Calculated properties

Calculations on GaBP2 (#160) with PBE+D3 (remark: without LO-TO splitting) yield a top optical phonon of 726 cm-1.

Calculations on Cd5ZnSe5Te (#8) with PET-MAD-S 1.6 (machine-learned potential) (remark: without LO-TO splitting) yield a top optical phonon of 205 cm-1.

With PBEsol, we obtain for half-Heusler yttrium platinum bismuthide (remark: without LO-TO splitting) a top optical phonon of 164 cm-1.

Calculations on LaYO3 (lanthanum yttrium oxide) (#156) ((0001) biaxial strain, ε = +3%) with vdW-DF-cx (remark: without LO-TO splitting) yield a top optical phonon of 495 cm-1.

With PBEsol, we obtain for Y3ScIn4Al4N12 (P3m1) (remark: without LO-TO splitting) a top optical phonon of 644 cm-1.

With MACE-MPA-0 (machine-learned potential), we obtain for Sc2GaN3 (#164) (remark: without LO-TO splitting) a top optical phonon of 620 cm-1.

With PET-OMat-S (machine-learned potential), we obtain for TaNbP2 (P-6) (remark: without LO-TO splitting) a top optical phonon of 406 cm-1.

Calculations on SnMg2GeO6 (#146) with SevenNet-0 (machine-learned potential) (remark: without LO-TO splitting) yield a top optical phonon of 628 cm-1.